an N dangling bond (backed by two Si) with added H near the interface of Si3N4 on the polar faces of Al0.25Ga0.75N, 5.3 Å into the amorphous Si3N4 from interface 1, the metal face, (0001), of Al0.25Ga0.75N against Si3N4 by HISS (remark: one site in one model; shallow levels aren't counted; a lower structure may be missing; a form with H as a separate proton is probably lower) → stable charge state across the Al0.25Ga0.75N band gap 0.00 e